Calculated properties

[PBE] trigonal HfZrTiN3 (P3m1), point defect Sn_{Ti}, 1-in-4 doping, with +3% equibiaxial strain parallel to (0001): DOS within ~0.4 eV of EF = 0.374 states/eV per atom
[rev-vdW-DF2] CuTe, P substituting for Te in a sheet, 25% P (remark: doubtful): DOS within ~0.4 eV of EF = 0.378 states/eV per atom
[PBE] trigonal Ti2VCN2 (P-3m1), point defect Nb_{V}, substitution level 1/4: DOS within ~0.4 eV of EF = 0.464 states/eV per atom, spin polarization near the Fermi level = 1.09 %, net spin magnetization integrated over the cell = 0.223 μ_B, largest atomic spin magnetic moment = 0.079 μ_B
[GFN1-xTB (tight binding)] trigonal NbMoSSe3 (P3m1) (remark: doubtful: it relaxed to a cell whose proportions differ from the given one's by over 8%): DOS within ~0.4 eV of EF = 0.582 states/eV per atom
[PBE] trigonal PdTeSe (P3m1): DOS within ~0.4 eV of EF = 0.435 states/eV per atom
[r2SCAN+rVV10] RuRhO4 (P21/c): DOS within ~0.4 eV of EF = 0.491 states/eV per atom
[WC] orthorhombic BaSrCoNiO5 (Pmmm): DOS within ~0.4 eV of EF = 0.693 states/eV per atom, spin polarization near the Fermi level = -76.81 %, largest atomic spin magnetic moment = 2.318 μ_B
[optB88-vdW] trigonal WTi3Se5TeS2 (P3m1): DOS within ~0.4 eV of EF = 0.396 states/eV per atom